Simulation summary

Formula; Space group; Case; Functional; Result
Na3NbSe4; I-43m; -; PET-OMat-S (machine-learned potential); V/N 26.7 Å^3/atom
In2NP; R3m; -; SevenNet-0 (machine-learned potential); enthalpy of formation 0.11 eV per atom
NaAg2NbS4; I-42m; -; SevenNet-l3i5 (machine-learned potential); elastic constant C44 11.70 GPa
PtSrSb; P-6m2; +1.5% (0001) biaxial strain, out-of-plane dimension fixed; PBEsol; "mean NN distance 2.913 Å; shortest center-to-vertex distance in the Pt coordination polyhedron 2.643 Å; distance from platinum to the furthest atom in its first coordination sphere 2.643 Å"